Calculated properties

monoclinic HfO2, substitutional Zr impurity at the Hf site paired with a substitutional Sr impurity at the Hf site / HSE06 hybrid DFT (remark: the host may rearrange around Sr_Hf–Zr_Hf(+2); the host may rearrange around Sr_Hf(+2)) / E_bind (energy cost of separating the pair) for Fermi level at the host's own trapped hole's level -0.42 eV